Calculations on the (100) surface of Ir3RhIn4 in I4/mmm (11.4 Å film) with PBEsol yield a density of states within about 0.2 eV of the Fermi level of 0.438 states/eV per atom. With r2SCAN+SOC, we obtain for a (0001)-oriented surface of hexagonal Au₂Bi₃ in P6₃/mmc, No. 194 (6.7 Å thick layer) (remark: doubtful) a density of states within about 0.2 eV of the Fermi level of 0.544 states/eV per atom. Calculations on rhombohedral CuAl₄ in R3̄m, No. 166 with OFR2 yield a density of states within about 0.2 eV of the Fermi level of 0.378 states/eV per atom. With N12, we obtain for tetragonal ScAg₂Zn in P4mm, No. 99 a density of states within about 0.2 eV of the Fermi level of 0.699 states/eV per atom and a mean Fermi velocity of 3.606 10⁵ m/s. Calculations on trigonal CoNi₂ in P3̄m1, No. 164 with WC yield a density of states within about 0.2 eV of the Fermi level of 1.165 states/eV per atom, a mean Fermi velocity of 3.140 10⁵ m/s, a spin polarisation near the Fermi level of -73.32 % and a largest spin moment on one atom of 1.658 μB. With PBEsol, we obtain for a (110)-oriented surface of cubic MgScRhPt in F4̄3m, No. 216 (4.5 Å thick layer) a density of states within about 0.2 eV of the Fermi level of 0.339 states/eV per atom. Calculations on CoNiAs in F-43m with LDA yield a density of states within about 0.2 eV of the Fermi level of 0.794 states/eV per atom and a mean Fermi velocity of 3.160 10⁵ m/s. Calculations on a (001)-oriented surface of orthorhombic YZn₃ in Pnma, No. 62 (14.9 Å thick layer) with HSE06 yield a density of states within about 0.2 eV of the Fermi level of 0.470 states/eV per atom. Calculations on the (11-20) surface of La6Co2Pd in P-31m (13.9 Å film) with PBEsol yield a density of states within about 0.2 eV of the Fermi level of 1.170 states/eV per atom. With PBEsol, we obtain for a thin (0001)-oriented layer of VSn₂ (t ≈ 7 Å, outermost Sn atoms replaced with Ge) a density of states within about 0.2 eV of the Fermi level of 1.131 states/eV per atom, a spin polarisation near the Fermi level of 31.50 % and a largest spin moment on one atom of 2.198 μB. Calculations on tetragonal HfNbSn in I4/mmm, No. 139 with PBEsol yield a density of states within about 0.2 eV of the Fermi level of 0.510 states/eV per atom. Calculations on the (111) surface of MgGa3 in Pm-3m (11.9 Å film) with LDA yield a density of states within about 0.2 eV of the Fermi level of 0.374 states/eV per atom. Calculations on tetragonal La₄CoTe₂ in I4/mmm, No. 139 with r2SCAN+rVV10 yield a density of states within about 0.2 eV of the Fermi level of 0.725 states/eV per atom. Calculations on a (101̄0)-oriented surface of hexagonal Ta₂RuN₃ in P6̄2m, No. 189 (8.9 Å thick layer) with r²SCAN yield a density of states within about 0.2 eV of the Fermi level of 0.596 states/eV per atom. Calculations on the (10-11) surface of Y2C electride in R-3m (15.2 Å film) with r²SCAN yield a density of states within about 0.2 eV of the Fermi level of 0.790 states/eV per atom. With HSE06, we obtain for hexagonal Sc₄SnBiN₂ in P6̄m2, No. 187 a density of states within about 0.2 eV of the Fermi level of 0.385 states/eV per atom. Calculations on a thin (100)-oriented layer of La₂Pd₂Sn (thickness: approx. 12 Å, indexing: ordered cell, substitution: Y for outermost La) with r²SCAN yield a density of states within about 0.2 eV of the Fermi level of 0.485 states/eV per atom. Calculations on a (0001) film of TiCo3 (about 8 Å thick, with Ta for the outermost Ti) with PBEsol yield a density of states within about 0.2 eV of the Fermi level of 0.914 states/eV per atom, a spin polarisation near the Fermi level of -60.61 % and a largest spin moment on one atom of 1.207 μB. Calculations on a (001)-oriented surface of orthorhombic Zr₆Zn₅In in Immm, No. 71 (13.1 Å thick layer) with HSE06 yield a density of states within about 0.2 eV of the Fermi level of 0.619 states/eV per atom. Calculations on a (112̄0)-oriented surface of trigonal Hf₃NbC₂Si₂ in P3m1, No. 156 (6.4 Å thick layer) with TM yield a density of states within about 0.2 eV of the Fermi level of 0.583 states/eV per atom. Calculations on a (110)-oriented surface of tetragonal YZr₂Zn in P4mm, No. 99 (9.3 Å thick layer) with r²SCAN yield a density of states within about 0.2 eV of the Fermi level of 1.262 states/eV per atom. With r²SCAN, we obtain for a (010)-oriented surface of orthorhombic AgCu₅ in Amm2, No. 38 (5.3 Å thick layer) (remark: doubtful) a density of states within about 0.2 eV of the Fermi level of 0.397 states/eV per atom. With HSE06, we obtain for a (112̄0)-oriented surface of hexagonal Nb₄InC₂P in P6̄m2, No. 187 (8.0 Å thick layer) a density of states within about 0.2 eV of the Fermi level of 0.449 states/eV per atom. Calculations on SnSb3Te6 in Cm with HSE06+D3(BJ) yield a density of states within about 0.2 eV of the Fermi level of 0.280 states/eV per atom. Calculations on the (110) surface of Pd2InAl in P4/mmm (8.6 Å film) with HSE06 yield a density of states within about 0.2 eV of the Fermi level of 0.290 states/eV per atom. With r2SCAN+SOC, we obtain for a (101̄0)-oriented surface of hexagonal IrAl₆Si₂ in P6̄2m, No. 189 (5.8 Å thick layer) a density of states within about 0.2 eV of the Fermi level of 0.274 states/eV per atom. With r²SCAN, we obtain for the (0001) surface of Nb2V3Mo2 in R-3m (18.7 Å film) a density of states within about 0.2 eV of the Fermi level of 1.156 states/eV per atom. With r²SCAN, we obtain for a (101̄0)-oriented surface of δ-Pd₂Al₃ in P3̄m1, No. 164 (10.9 Å thick layer) a density of states within about 0.2 eV of the Fermi level of 0.350 states/eV per atom. Calculations on a (110)-oriented surface of monoclinic Fe₂Pd₈Sb in C2/m, No. 12 (7.6 Å thick layer) with PBEsol yield a density of states within about 0.2 eV of the Fermi level of 0.748 states/eV per atom, a spin polarisation near the Fermi level of -46.39 % and a largest spin moment on one atom of 3.229 μB. With rev-vdW-DF2, we obtain for a (101)-oriented surface of tetragonal VWGe₄ in P4/mmm, No. 123 (9.1 Å thick layer) a density of states within about 0.2 eV of the Fermi level of 0.637 states/eV per atom. With vdW-DF3-opt2, we obtain for the (111) surface of Pd2Si in Fm-3m (13.1 Å film) a density of states within about 0.2 eV of the Fermi level of 0.430 states/eV per atom. With WC, we obtain for a (001)-oriented surface of rutile-type PdF₂ in P4₂/mnm, No. 136 (6.9 Å thick layer) a density of states within about 0.2 eV of the Fermi level of 0.879 states/eV per atom.